Within optB88-vdW//rev-vdW-DF2, atomic molybdenum on the Mo(110) surface precovered with iodine at 6.2 atoms/nm² (in-plane cell area 1.12 nm²) (remark: the same calculation in rev-vdW-DF2 missed its lab check on clean surfaces) is found to have a formation energy with solid elemental Mo as reference of 1.14 eV and an E_ads − E_ads(clean surface), positive if weaker of 0.12 eV.
Within HSE06, the O-site F dopant in a-InGaZnO4 (on O site, pre-defect bond distances 1.91 Å to Zn and 2.09/2.18/2.27 Å to In, EC − EF = 0, w.r.t. ½F2 and ½O2) (remark: a learned potential made the glass; not checked against measurements; one site in one model) is found to have a ΔEf (charge +1) of -0.42 eV and a ΔEf (charge -1) of 0.41 eV.